DFT results

We ran r²SCAN shifted to the HSE06 gap on Ba2LaAg5O6 (space group C2/m) and found that its theoretical optical absorption onset relative to E_g is 0.42 eV, its photon energy at which the direct absorption coefficient reaches 10 μm⁻¹ is 2.65 eV, its absorption coefficient at 589 nm from direct transitions is 0.00 per μm and its maximum theoretical PV efficiency for a 0.5-micrometer-thick absorber (direct absorption only) is 10.8 %.